Computed values

crystal & space group & system & theory & remark & result \\
\hline
aluminum indium oxide (Al$_{3}$InO$_{6}$) & Cm & - & DFT-r2SCAN & - & hole conductivity effective mass (directional harmonic mean) 2.974 mₑ; E$_{mix}$ (ref. In$_{2}$O$_{3}$ and Al$_{2}$O$_{3}$, both C2/m) 41.89 meV/atom \\
Pd$_{2}$NiAu intermetallic & R$\bar{3}$m & (11$\bar{2}$0) face, film thickness 6.9 Å & DFT-r2SCAN & - & density of states within about 0.2 eV of the Fermi energy 0.657 states/eV per atom; spin polarization near E$_{F}$ -41.05 %; max. atomic spin moment m$_{s}$ 1.176 μ_B \\
copper indium aluminum selenide (Cu$_{2}$InAlSe$_{4}$) & I$\bar{4}$2m & - & PET-OMat-S (machine-learned potential) & without LO-TO splitting & highest-frequency Γ mode without LO–TO splitting 351 cm⁻¹ \\
Rh2CuGe & Fm-3m & Fe substituting for Rh, 1 in 16 & DFT-PBEsol & - & energy of substitution 1.12 eV \\
calcium zinc oxide (CaZnO$_{2}$) & Pnma & - & DFT-PBEsol & - & m$_{e}$* 0.34 mₑ \\
Rh$_{2}$Zr$_{2}$SbAs & P$\bar{4}$m2 & - & GAM & - & bulk modulus B 126 GPa \\
TeOSe & P2$_{1}$/m & neutral oxygen vacancy, 24-atom cell, μ$_{i}$ = μ$_{i}$(pure element) & r2SCAN+D3(BJ)-ATM & doubtful: the cell's symmetry or starting geometry may have kept it from a lower structure & energy of formation 2.08 eV \\
zirconium aluminum silicide (Zr$_{2}$AlSi$_{2}$) & C2/c & - & PET-OMAD-S (machine-learned potential) & - & bulk modulus B 124 GPa \\